Calculated properties

* N segregant at the Σ3 (111)[1-10] STGB in bcc Ta, one solute atom per 0.76 nm²: RPBE (remark: the same calculation in r2SCAN missed its lab check) minimum segregation energy over all sites, relative to an interstitial site in bulk Ta (negative if bound) -0.62 eV